Task: estimate the HSE06-D3(BJ)//r2SCAN+rVV10 result for the reaction O-AlH2(NEtMe2)* + NH3 → O-AlH(NH2)(NEtMe2)* + H2 (co-reactant's ligand exchange; following O-H* + AlH3(NEtMe2) → O-AlH2(NEtMe2)* + H2; the grafted Al is bonded to one O of the surface) on (101) face of α-cristobalite (SiO2) bearing 4.9 single silanols (≡Si–OH) per square nanometre (cell area 1.63 nm²) (remark: r2SCAN+rVV10 missed its lab check on barriers; a lower path may exist).
Answer: E(TS) − E(adsorbed reactants) 0.67 eV, barrier height measured from the separated reactants -0.02 eV and backward activation energy from the adsorbed product complex 0.84 eV